Simulation summary

tetragonal Al2Th3 (P4/mbm, #127) | DFT (r2SCAN) | bulk modulus B0 66 GPa
monoclinic HgLiNaTe2 (C2/m, #12) | r2SCAN+rVV10 | effective electron mass in the b direction 0.18 m0 | effective electron mass at 13° to the c direction 0.20 m0 | me* (13° from a*) 0.50 m0
orthorhombic Mg13Sc11 (Cmmm, #65) | DFT (r2SCAN) | average net Bader charge per Sc atom 0.88 e | average net Bader charge per Mg atom -0.75 e
orthorhombic Ti2I2BrCl (Pmn2_1, #31) | r2SCAN+U+rVV10 | mean atomic volume 30.3 Å3/atom
monoclinic Co3BiO8 (C2/m, #12) | r2SCAN+U | mean atomic volume 11.7 Å3/atom
rhombohedral InPd4Sc3 (R-3m, #166) | DFT (r2SCAN) | mean atomic volume 17.7 Å3/atom
hexagonal In2Yb (P6_3/mmc, #194) | DFT (r2SCAN) | Bader volume averaged over Yb sites 19.0 Å^3 | Bader volume averaged over In sites 29.8 Å^3
monoclinic KRb5F6 (C2/m, #12) | DFT (r2SCAN) | electron effective mass mn* (density of states) 0.49 m0 | effective conduction band density of states (300 K) 8.6e+18 cm⁻³ | energy difference between the first and second conduction bands 2.18 eV | hole effective mass mh* 7.7 m0 | mh* (DOS) 26 m0 | Nv at 300 K 3.3e+21 cm⁻³